crystal; theory; Ti-N distance in the transition state (breaking bond) [Å]; magnitude of the transition state's imaginary frequency (rigid slab) [cm-1]; net Bader charge on the adsorbate in the transition state [e]; zero-point correction to the forward barrier [eV]
the reaction Ti(NH2)Br* → TiBr* + NH2* on N/Ti-terminated TiN(100); rev-vdW-DF2; 3.49; 145; 0.02; -0.03